Computed values

We ran harmonic transition-state theory on RPBE//rev-vdW-DF2 on the reaction Rh(acac)(cod)* → Rh(acac)* + cod* on Rh(100) (acac: acetylacetonate, cod: 1,5-cyclooctadiene) (remark: only an estimate, as no saddle converged) and found that its log10 of the forward rate constant in s⁻¹ (200 °C) is -9.3, its log10 of the forward rate constant in s⁻¹ (300 °C) is -5.2, its log10 of the forward rate constant in s⁻¹ (400 °C) is -2.3, its log10 of the backward rate constant in s⁻¹ (300 °C, per site at unit coverages) is -4.2 and its log10 of the reaction probability per collision from the gas (300 °C) is -24.6. When SiH2I2* dissociation to SiH2I* + I* on the Ru/Si termination of CsCl-type RuSi(110), F-precovered at 12.3 nm⁻² (supercell area of 0.97 nm²) is calculated with harmonic transition-state theory on rev-vdW-DF2 (remark: this method missed its lab check on clean surfaces' barriers; the surface itself rearranges; the layer rearranges into a lower form than its reference; an adsorbed state may be short-lived; it may split as it lands; the layer has a lower arrangement that the search missed; counts from the reactant's rearranged layer; the top may be too high, as its layer is in a higher form than the reactant's; may include a further rebuilding of the surface; only an estimate, as no saddle converged; further bonds break past the saddle), the log10 of the forward rate constant in s⁻¹ (200 °C) is -4.3, the log10 of the forward rate constant in s⁻¹ (300 °C) is -1.6 and the log10 of the forward rate constant in s⁻¹ (400 °C) is 0.4. When the reaction CH3OH* → CH2OH* + H* on Ir(111) precovered with 3.9 CO per nm² (1.03 nm² cell) is calculated with harmonic transition-state theory on RPBE//rev-vdW-DF2 (remark: the reactant is unbound in this method, so this means little), the log10 of the forward rate constant in s⁻¹ (200 °C) is 2.7, the log10 of the forward rate constant in s⁻¹ (300 °C) is 4.4 and the log10 of the forward rate constant in s⁻¹ (400 °C) is 5.6. When the surface reaction MoO2I2_ads → MoO2I_ads + I_ads on Mo(110) with 3.6 × 10¹⁴ cm⁻² of preadsorbed C2H5 (supercell area of 1.12 nm²) is calculated with harmonic transition-state theory on rev-vdW-DF2 (remark: this method missed its lab check on clean surfaces' barriers; the layer rearranges into a higher form than its reference, and a lower one may exist; no saddle, as the path falls straight to the products; may be too fast, as any rise to the separated fragments isn't counted), the log10 of the forward rate constant in s⁻¹ (200 °C) is 12.1, the log10 of the forward rate constant in s⁻¹ (300 °C) is 12.1, the log10 of the forward rate constant in s⁻¹ (400 °C) is 12.2 and the log10 of the reaction probability per collision from the gas (300 °C, if the layer doesn't block it) is 0.0. We ran harmonic transition-state theory on r2SCAN+rVV10//rev-vdW-DF2 on the reaction Hf(CH3O)(MeCp)2(CH3)* → Hf(CH3O)(MeCp)2(CH2)* + H* on Hf/N-terminated HfN(100) (remark: the same calculation in rev-vdW-DF2 missed its lab check on barriers) and found that its log10 of the forward rate constant in s⁻¹ (200 °C) is 2.5, its log10 of the forward rate constant in s⁻¹ (300 °C) is 4.3, its log10 of the forward rate constant in s⁻¹ (400 °C) is 5.6, its log10 of the backward rate constant in s⁻¹ (300 °C, per site at unit coverages) is 3.9 and its log10 of the reaction probability per collision from the gas (300 °C) is 0.0. When the reaction ScCp3* → ScCp2* + (Cp)* on Al/Sc-terminated Al3Sc(111) precovered with 6.9 H per nm² (supercell area of 2.03 nm²) is calculated with harmonic transition-state theory on r2SCAN+rVV10//rev-vdW-DF2 (remark: the same calculation in rev-vdW-DF2 missed its lab check on clean surfaces' barriers; the surface itself rearranges; the search may have missed a lower arrangement of the layer; only an estimate, as no saddle converged; may be too fast, as any rise to the separated fragments isn't counted), the log10 of the forward rate constant in s⁻¹ (200 °C) is 9.4, the log10 of the forward rate constant in s⁻¹ (300 °C) is 9.9 and the log10 of the forward rate constant in s⁻¹ (400 °C) is 10.3. We ran harmonic transition-state theory on rev-vdW-DF2 on the surface reaction Ru(acac)3(ads) → Ru(acac)2(ads) + acac(ads) on Ru(0001) at an initial O coverage of 5.0 nm⁻² (1.59 nm² cell, acac: acetylacetonate) (remark: this method missed its lab check on clean surfaces' barriers; the barrier may be far too high, as the path may not begin at the reactant's lowest pose; DFT didn't follow the whole path; may be too fast, as any rise to the separated fragments isn't counted) and found that its log10 of the forward rate constant in s⁻¹ (200 °C) is 0.9, its log10 of the forward rate constant in s⁻¹ (300 °C) is 2.9 and its log10 of the forward rate constant in s⁻¹ (400 °C) is 4.4. We ran harmonic transition-state theory on r2SCAN+rVV10//rev-vdW-DF2 on the reaction SiH3F* → SiH3* + F* on Ni/Si-terminated NiSi(010) (axes b < a < c) (remark: the same calculation in rev-vdW-DF2 missed its lab check on barriers) and found that its log10 of the forward rate constant in s⁻¹ (200 °C) is 6.3, its log10 of the forward rate constant in s⁻¹ (300 °C) is 7.4, its log10 of the forward rate constant in s⁻¹ (400 °C) is 8.2 and its log10 of the reaction probability per collision from the gas (300 °C) is -0.2. We ran harmonic transition-state theory on r2SCAN+rVV10//rev-vdW-DF2 on CH3CCH2_ads → CH3CCH_ads + H_ads on aluminum-terminated NiAl(100) (remark: the same calculation in rev-vdW-DF2 missed its lab check on barriers) and found that its log10 of the forward rate constant in s⁻¹ (200 °C) is 8.0, its log10 of the forward rate constant in s⁻¹ (300 °C) is 8.9, its log10 of the forward rate constant in s⁻¹ (400 °C) is 9.5 and its log10 of the backward rate constant in s⁻¹ (300 °C, per site at unit coverages) is 5.8. When the elementary step SiH4(ads) + Cl(ads) → SiH3(ads) + HCl(ads) on tetragonal MoSi2(112) (Si termination) precovered with 4.8 Cl nm⁻² (supercell area of 1.24 nm²) is calculated with harmonic transition-state theory on RPBE//rev-vdW-DF2 (remark: the surface itself rearranges; the layer rearranges into a higher form than its reference, and a lower one may exist), the log10 of the forward rate constant in s⁻¹ (200 °C, per site at unit coverages) is -5.2, the log10 of the forward rate constant in s⁻¹ (300 °C, per site at unit coverages) is -2.2, the log10 of the forward rate constant in s⁻¹ (400 °C, per site at unit coverages) is 0.0 and the log10 of the backward rate constant in s⁻¹ (300 °C, per site at unit coverages) is 4.2. When NH3(ads) → NH2(ads) + H(ads) on Al/Cu-terminated θ-CuAl2(101) is calculated with harmonic transition-state theory on optB88-vdW//rev-vdW-DF2 (remark: the same calculation in rev-vdW-DF2 missed its lab check on barriers), the log10 of the forward rate constant in s⁻¹ (200 °C) is 4.9, the log10 of the forward rate constant in s⁻¹ (300 °C) is 6.2, the log10 of the forward rate constant in s⁻¹ (400 °C) is 7.2, the log10 of the backward rate constant in s⁻¹ (300 °C, per site at unit coverages) is 2.4 and the log10 of the reaction probability per collision from the gas (300 °C) is -2.6. When the reaction Me-amd* → CH3CNCH3* + CH3N* on Al/Cu-terminated η2-CuAl(001) (axes b < c < a) (Me-amd: N,N'-dimethylacetamidinate) is calculated with harmonic transition-state theory on RPBE//rev-vdW-DF2 (remark: a much lower path may exist), the log10 of the forward rate constant in s⁻¹ (200 °C) is -2.9, the log10 of the forward rate constant in s⁻¹ (300 °C) is -0.2, the log10 of the forward rate constant in s⁻¹ (400 °C) is 1.8 and the log10 of the backward rate constant in s⁻¹ (300 °C, per site at unit coverages) is 2.0. When the reaction AlCl3* → AlCl2* + Cl* on Al-terminated RuAl(100) precovered with 2.5 acac per nm² (1.61 nm² cell, acac: acetylacetonate) is calculated with harmonic transition-state theory on RPBE//rev-vdW-DF2 (remark: the saddle has no imaginary mode on a rigid slab; may be too fast, as any rise to the separated fragments isn't counted), the log10 of the forward rate constant in s⁻¹ (200 °C) is 9.3, the log10 of the forward rate constant in s⁻¹ (300 °C) is 9.9 and the log10 of the forward rate constant in s⁻¹ (400 °C) is 10.3. We ran harmonic transition-state theory on optB88-vdW//rev-vdW-DF2 on the reaction Si3H8* → SiH3SiHSiH3* + H* on Si-terminated IrSi(011) (axes b < a < c) precovered with 7.6 Si per nm² (supercell area of 1.57 nm²) (remark: the same calculation in rev-vdW-DF2 missed its lab check on clean surfaces' barriers) and found that its log10 of the forward rate constant in s⁻¹ (200 °C) is 10.6, its log10 of the forward rate constant in s⁻¹ (300 °C) is 10.8, its log10 of the forward rate constant in s⁻¹ (400 °C) is 10.9, its log10 of the backward rate constant in s⁻¹ (300 °C, per site at unit coverages) is 1.5 and its log10 of the reaction probability per collision from the gas (300 °C) is -0.5. We ran harmonic transition-state theory on rev-vdW-DF2 on the reaction CoCp(CO)2* → Co(cyclo[CCHCHCHCH])(CO)2* + H* on Si-terminated CoSi2(111) precovered with 6.1 I per nm² (1.49 nm² cell) (remark: this method missed its lab check on clean surfaces' barriers; the layer rearranges into a higher form than its reference, and a lower one may exist; the search may have missed a lower arrangement of the layer; may be too fast, as any rise to the separated fragments isn't counted) and found that its log10 of the forward rate constant in s⁻¹ (200 °C) is -7.2, its log10 of the forward rate constant in s⁻¹ (300 °C) is -3.9, its log10 of the forward rate constant in s⁻¹ (400 °C) is -1.6 and its log10 of the reaction probability per collision from the gas (300 °C, if the layer doesn't block it) is -16.7. When the reaction MoO2Cl2* → MoOCl2* + O* on Si-terminated Mo3Si(110) precovered with 5.9 I per nm² (1.35 nm² cell) is calculated with harmonic transition-state theory on RPBE//rev-vdW-DF2 (remark: the barrier may be far too high, as the path may not begin at the reactant's lowest pose; the saddle has no imaginary mode on a rigid slab; the layer rearranges into a higher form than its reference, and a lower one may exist; may be too fast, as any rise to the separated fragments isn't counted; the reactant is unbound in this method, so this means little), the log10 of the forward rate constant in s⁻¹ (200 °C) is 2.0, the log10 of the forward rate constant in s⁻¹ (300 °C) is 3.8 and the log10 of the forward rate constant in s⁻¹ (400 °C) is 5.1.